Formula; Space group; System; Theory; Remark; Result
Ru; No. 194; cleavage along a (0001) plane decorated with O interstitials, 3.95 O per nm² or 1 per 4 primitive cells of the plane, neutral cell, cut between atomic planes 2.13 Å apart; r2SCAN; -; "unrelaxed separation energy at an opening displacement of 2.2 Å 3.956 J m-2; rigid separation energy in the large-separation limit 4.205 J m-2"
Ag_Ta substitutional defect in amorphous Ta40W35Si25; -; mean over sites; r2SCAN; "not checked against measurements; a learned potential made the glass; only 2 sites gave a value"; formation energy of the substitutional atom, bulk Ag and Ta references 1.90 eV
Pd(acac)2 adsorbed on α-cristobalite SiO2(101) with 4.9 single silanols per nm²; -; coverage 0.61 per nm², intact; HSE06-D3//r²SCAN+rVV10; the same calculation in r2SCAN+rVV10 missed its lab check; E_slab+ads − E_slab − E_ads,free -1.67 eV
gas-phase dissociative ionization e⁻ + GeHMe → GeMe + H⁺ + 2 e⁻; -; -; ωB97M-V//ωB97X-D3(BJ); not checked against measurements; thermodynamic threshold energy at 0 K 16.34 eV
B1 YS; -; (111) top surface, current in that plane and perpendicular to [10-1], single crystal with fully diffuse surfaces; r²SCAN + a Boltzmann size-effect model; "not checked against measurements; its bulk resistivity comes from a calculation that missed its lab check"; "electrical resistivity at T = 295 K for a square cross-section interconnect line with 5 nm width 43.8 uOhm cm; electrical resistivity at T = 295 K for a square cross-section interconnect line with 10 nm width 33.1 uOhm cm; electrical resistivity at T = 295 K for a square cross-section interconnect line with 20 nm width 28.1 uOhm cm"
amorphous In-Ga-Zn-O (In:Ga:Zn = 2:1:1); -; "O atom (bonded to 2 In, 1 Ga and 1 Zn; 2.78 Å from the defect) at an O vacancy (charge 0; the missing O was bonded to 1 In, 1 Ga and 1 Zn; nearest metals Ga at 1.5 Å, In at 1.9 Å, Zn at 2.5 Å, Ga at 3.4 Å and Zn at 3.5 Å)"; LAK on r²SCAN geometries; "such values missed their lab check; a learned potential made the glass; the sign means little, as η is near 1"; ¹⁷O quadrupole coupling constant (C_Q) 2.36 MHz
H(ads) on the Mo (110) facet; -; 1.8 H atoms/nm², most stable site; rev-vdW-DF2; this method missed its lab check on pure metals; E_ads(H) vs. ½ H2(g) (exothermic if < 0) -0.71 eV
MFM capacitor at V = 0 (film: Pca21 Hf0.5Zr0.5O2 (001), both electrodes: TaN (111) with Ta termination); -; 6 cation planes thick, ordered alloy, rock-salt TaN strained to fit the film, abrupt single-domain model, polarization counted from cubic fluorite; r²SCAN+rVV10; "the same calculation in HSE06 missed its lab check; the film is so thin that its interfaces distort its middle; an electrode reconstructed"; "electron barrier height for polarization directed away from the interface 1.06 eV; Schottky barrier for electrons ΦBn (P toward the contact) 1.65 eV; depth of the valence-band maximum below the electrode Fermi level (P away from the interface) 3.60 eV; p-type SBH (polarization into the interface) 3.01 eV"
Y-doped layered hexagonal AlN (50% of cation sites, layers held flat); -; stress-free, one quasi-random Al24Y24N48 cell; LDA; not checked against measurements; "cell length a 3.613 Å; c-axis lattice constant 4.613 Å"
gas-phase dissociation SbH2(SMe)⁻ → SbH2⁻ + SMe; -; -; ωB97M-V//ωB97X-D3(BJ); not checked against measurements; E_diss at 0 K 1.30 eV
reaction Sc(Cp)* → Sc(cyclo[CCHCHCHCH])* + H* on Sc/Si-terminated ScSi(010) (axes c < a < b); -; -; rev-vdW-DF2; "this method puts whole depositions too far uphill; the program warned about an electronic state"; ΔE of reaction with adsorbates at infinite separation -0.16 eV
GaN (P63mc) with Si on 1.39% of the Ga sites (6.1×10²⁰ cm⁻³); -; periodic array of neutral dopants, at the undoped r2SCAN lattice, no spin-orbit coupling; r2SCAN; the same calculation in HSE06 missed its lab check; "Fermi level position with respect to the valence band edge (EF − Ev) 3.287 eV; absorption-edge blueshift 1.082 eV; optical effective mass of electrons m*_opt 0.371 mₑ; unscreened plasma energy ħω_p 1.51 eV"
Pca2_1 ZrO2 (111) slab in vacuum (5 cation layers); -; polar axis c, with 3 H2O taken up on each face and 1 × (H⁺ taken off on the positive face and H⁺ added on the negative face) per 46 Å² cell; r²SCAN+rVV10; "not checked against measurements; sensitive to the arrangement of H"; "vacuum level difference between the polar faces (positive minus negative) -0.43 eV; ΔIP vs. bare film (bulk VBM reference, mean of both surfaces) -1.41 eV"
wurtzite AlN containing 33.3 at.% scandium relative to total cations; -; (0001) film at -1% biaxial strain, one quasi-random Al32Sc16N48 cell, uniform polarization reversal through the layered hexagonal structure; r²SCAN+rVV10; -; "half of the polarisation reversal 2P_s along the c-axis 117.2 μC/cm²; average anion displacement during polarization switching, measured against the cations 1.120 Å; mean effective charge of an anion over its switching displacement -2.98 e"
Ni(CH2CHCH2)2* ⟶ Ni(CH2CHCH2)(CH2CHCH)* + H* at the Ni-terminated (100) facet of δ-phase Ni2Si (lattice constants b < a < c); -; -; rev-vdW-DF2; this method puts whole depositions too far uphill; ΔE of reaction with adsorbates at infinite separation 0.10 eV
Hf0.5Zr0.5O2, tetragonal, S.G. P42/nmc; -; clamped to the polar phase's (001) plane at 0% biaxial strain, in its own lowest orientation, one quasi-random Hf16Zr16O64 cell; r²SCAN+rVV10; -; "effective coordination number of hafnium 6.4; mean bond length at Hf sites 2.133 Å; effective coordination number of zirconium 6.5; mean bond length at Zr sites 2.147 Å; effective coordination number of oxygen 3.2; mean bond length at O sites 2.140 Å"